Calculations on ZrS₂ (space group No. 164) with r2SCAN (remark: doubtful: it includes the strain energy of another functional's geometry) yield a total-energy difference E − E_P42/nmc of -220.7 meV/atom.